Simulation summary

formula & space group & functional & high-frequency dielectric constant ε_∞ (r2SCAN) & experimental value \\
\hline
KNa2Cu2AgP2 & No. 13 & DFT-r2SCAN & 9.63 & - \\
Ag3SO4 & No. 225 & DFT-r2SCAN & 4.10 & - \\
BaYCuSe3 & No. 62 & DFT-r2SCAN & 6.47 & - \\
SrMgTe2 & No. 164 & DFT-r2SCAN & 6.52 & - \\
Ag3BiF6 & No. 14 & DFT-r2SCAN & 3.40 & - \\
Mg3Se2S & Cmc21 & DFT-r2SCAN & 4.09 & - \\
AlTaN2 & No. 194 & DFT-r2SCAN & 10.42 & - \\
LiCa6Mg4ScS12 & C2 & DFT-r2SCAN & 5.03 & - \\
orthorhombic stannous fluoride & - & DFT-r2SCAN & 3.24 & - \\
BeGaAlO4 & No. 62 & DFT-r2SCAN & 3.31 & - \\
IrSbS & Pmn21 & DFT-r2SCAN & 14.14 & - \\
Mg4TeSe2S & No. 25 & DFT-r2SCAN & 4.40 & - \\
Pb3Zr2TiO12 & P2/c & DFT-r2SCAN & 6.06 & - \\
LiCu5P2S8 & Pm & DFT-r2SCAN & 7.71 & - \\
Ag2Cu2MgCdSi2Te8 & No. 1 & DFT-r2SCAN & 8.85 & - \\
Li2Sr2Mg2SiTeSe2 & No. 164 & DFT-r2SCAN & 6.57 & - \\
Cs2ThCl4F2 & No. 12 & DFT-r2SCAN & 2.61 & - \\
CuZnSiP5 & I-4 & DFT-r2SCAN & 12.98 & - \\
yttrium zirconate pyrochlore & - & DFT-r2SCAN & 4.37 & - \\
RaHfN2 & No. 129 & DFT-r2SCAN & 6.47 & - \\
Cu3MoAsSe3 & Pma2 & DFT-r2SCAN & 8.68 & - \\
magnesium niobate & No. 147 & DFT-r2SCAN & 4.44 & - \\
Tl2AlF5 & P4/mmm & DFT-r2SCAN & 2.64 & - \\
K5TlBi4Se2S8 & No. 166 & DFT-r2SCAN & 7.08 & - \\
MgTe & P-3m1 & DFT-r2SCAN & 5.03 & - \\
CdI2-type GeI2 & P-3m1 & DFT-r2SCAN & 7.35 & - \\
Zr2O(AsO4)2 & No. 64 & DFT-r2SCAN & 3.52 & - \\
orthorhombic lanthanum gallate & - & DFT-r2SCAN & 4.63 & - \\
tuite (tricalcium phosphate) & - & DFT-r2SCAN & 3.03 & - \\
CsBaSrLaMg8Al8N16 & I-4 & DFT-r2SCAN & 5.07 & - \\
Na2GaF5 & Cmcm & DFT-r2SCAN & 1.81 & - \\
gallium telluride & No. 164 & DFT-r2SCAN & 8.83 & GaTe (C2/m): electronic permittivity = 6.2 \\